Computed values

According to r2SCAN+rVV10, Rb2NpO2Br4 [No. 12] has a volume of 29.9 Å³/atom.